HISS gives a neutral Ti vacancy defect (next to 5 C and 1 N) in NbTi₂C₂N [I4mm] (30-atom cell) a density of states within about 0.4 eV of the Fermi level of 0.207 states/eV per atom.
r2SCAN+rVV10 gives a (100) slab of WCaO₄ [I4₁/amd] (7.4 Å film) an electron affinity of 2.9 eV.
DFT (LDA) gives the (11-20) surface of Ru2CoCu [P-6m2] (7.8 Å film) (remark: doubtful: it includes the strain energy of another functional's geometry) a surface energy of 3.3 J/m2.
DFT (r2SCAN) gives Ga incorporated on the Cd sublattice (site 2 of 2) in Zn₃Cd₂MgSe₆ [Cm] (1 in 6) a lattice constant a of 15.45 Å, a lattice constant b of 4.122 Å, a lattice constant c of 9.845 Å, a mean distance from the doped site to its 4 nearest neighbours of 2.579 Å and a change in volume per atom of -0.136 %.
r2SCAN+rVV10+SOC gives a (110) slab of PtIrGe₄ [I4₁/amd] (4.2 Å film) a density of states within about 0.2 eV of the Fermi level of 0.427 states/eV per atom.
MN15-L gives Al₂Ti [I4₁/amd] a density of states within about 0.4 eV of the Fermi level of 0.384 states/eV per atom.
B3LYP gives Si2AsNO [P21] a calculated band gap of 4.0 eV.
HSE06+D3(BJ) predicts that Sb substituting for W (site 1 of 3) in TaW3S5Se3 [P3m1] (1 in 9) has a substitution energy of 5.1 eV.